{"formula": "Tl2GeO3", "sg": "C2/c, monoclinic", "case": "carriers: electrons", "xc": "HSE06 hybrid DFT", "smallest principal electron effective mass (HSE06) [mₑ]": 0.46, "maximum eigenvalue of the electron effective mass tensor at the HSE06 level [mₑ]": 0.72, "assured electron DOS mass mde calculated with the HSE06 hybrid functional [mₑ]": 0.56, "n-type Fermi surface complexity factor Nv*K* from HSE06": 1.2, "assured electron complexity factor (HSE06)": 1, "minimum same-k energy spacing from the lowest conduction band to the next near the conduction band minimum in HSE06 [eV]": 0.02}
{"formula": "Ba2(SO4)2·H2O", "sg": "P3121", "case": "carriers: electrons", "xc": "HSE06 hybrid DFT", "smallest principal electron effective mass (HSE06) [mₑ]": 0.60, "maximum eigenvalue of the electron effective mass tensor at the HSE06 level [mₑ]": 0.61, "assured electron DOS mass mde calculated with the HSE06 hybrid functional [mₑ]": 0.59, "n-type Fermi surface complexity factor Nv*K* from HSE06": 1, "assured electron complexity factor (HSE06)": 1, "minimum same-k energy spacing from the lowest conduction band to the next near the conduction band minimum in HSE06 [eV]": 0.48}